| crystal | space group | theory | remark | highest-frequency Γ mode without LO–TO splitting [1/cm] |
|---|---|---|---|---|
| Ba4 Co1 Cu1 O6 | C2/m | r2SCAN | without LO-TO splitting | 612 |
| Pd1 Sc5 | C2/m | PET-MAD-S 1.6 (machine-learned potential) | without LO-TO splitting | 230 |